According to RPBE//rev-vdW-DF2, Ru(PF3) adsorbed on Ru(0001) precovered with 5.9 CO per nm² (1.02 nm² cell) (remark: the same calculation in rev-vdW-DF2 missed its lab check on clean surfaces; a bond is so stretched that an adsorbate may be little more than its pieces; a ligand is bound by another atom than usual) has a coverage-induced change in adsorption energy from the clean surface (positive if weaker) of 0.63 eV. At the rev-vdW-DF2 level, adsorbed Rh(CH2CHCH2)2 on Rh(111) with preadsorbed CO at 5.7 per nm² (cell cross-section 1.57 nm^2) (remark: this method missed its lab check on clean surfaces; the clean surface's cell may differ in width) shows a coverage-induced change in adsorption energy from the clean surface (positive if weaker) of -0.18 eV. According to RPBE//rev-vdW-DF2, H* on Mo(110) with 24.0 pre-adsorbed B* per nm² (cell cross-section 1.75 nm^2) (remark: the same calculation in rev-vdW-DF2 missed its lab check on clean surfaces; the search may have missed a lower arrangement of the layer; the clean surface's cell may differ in width) has a coverage-induced change in adsorption energy from the clean surface (positive if weaker) of -0.17 eV. At the optB88-vdW//rev-vdW-DF2 level, AlH3(N(CH3)3) adsorbed on Al-terminated θ-CuAl2(001) precovered with 8.2 Cl per nm² (1.46 nm² cell) (remark: the same calculation in rev-vdW-DF2 missed its lab check on clean surfaces; the surface itself rearranges; it binds differently on the clean surface) shows a coverage-induced change in adsorption energy from the clean surface (positive if weaker) of -0.59 eV. According to optB88-vdW//rev-vdW-DF2, Ni(Me-amd)2 adsorbed on Al/Ni-terminated NiAl(110) precovered with 4.9 CN per nm² (1.64 nm² cell, Me-amd: N,N'-dimethylacetamidinate) (remark: the same calculation in rev-vdW-DF2 missed its lab check on clean surfaces; it binds differently on the clean surface) has a coverage-induced change in adsorption energy from the clean surface (positive if weaker) of 0.13 eV.